DFT results

Task: estimate the DFT-PBEsol result for Nb at the Σ11 (113)[1-10] symmetric tilt grain boundary in fcc Ir (one solute atom per 0.86 nm²) (remark: the same calculation in r2SCAN missed its lab check).
Answer: solute binding energy at the most stable site relative to a substitutional site in bulk Ir, negative if bound -0.12 eV